DFT results

LDA gives Se on the O site (next to 1 W) in wolframite-type magnesium wolframate in P2/c, #13 (on 1 of 16 sublattice sites) a substitution energy of 5.99 eV. MACE-MPA-0 (machine-learned potential) gives Ag substituting for Au in Au2Cu3 in P4/m (1 in 12) a substitution energy of 0.28 eV. r2SCAN+rVV10 predicts that Co substituting for Cr in Ta3Mo4Cr in P4/mmm (1 in 4) has a substitution energy of 0.30 eV. BEEF-vdW predicts that Se on the Te site (site 3 of 3) in ordered MoVS2.5Te1.5 in Cm, #8 (on 1 of 6 sublattice sites) (remark: doubtful: it includes the strain energy of another functional's geometry) has a substitution energy of -0.77 eV. PBEsol predicts that Pb on a lattice site in hcp metallic silver in P63/mmc, #194 (on 1 of 36 sublattice sites) (remark: doubtful) has a substitution energy of 0.05 eV. PBEsol predicts that Ni on the Co site in ScCo2ZnGe2 in P-3m1, #164 (on 1 of 12 sublattice sites) has a substitution energy of -0.16 eV. rMS-RPBEl gives Ga on the Nb site (site 1 of 3) in Nb5Si3 (pentaniobium trisilicide) in Fmmm, #69 (on 1 of 20 sublattice sites) (remark: doubtful: it includes the strain energy of another functional's geometry) a substitution energy of 2.00 eV. PBEsol gives Pd on the Pt site in L12 CrPt3 (on 1 of 24 sublattice sites) a substitution energy of 0.18 eV. r2SCAN+D4 predicts that B on the C site in beta-cadmium(II) oxalate (on 1 of 8 sublattice sites) has a substitution energy of -0.56 eV. r2SCAN+D3(BJ)-ATM predicts that Mg on the Zn site in melilite-type distrontium zinc disilicate (on 1 of 4 sublattice sites) has a substitution energy of -2.76 eV. TM predicts that Ti substituting for Al in MgAl2O4 spinel in Fd-3m (1 in 16) (remark: doubtful: it includes the strain energy of another functional's geometry) has a substitution energy of 1.44 eV. r2SCAN predicts that Au on the Rh site in Mg3TiRh4 in P4/mmm, #123 (on 1 of 16 sublattice sites) has a substitution energy of -0.07 eV.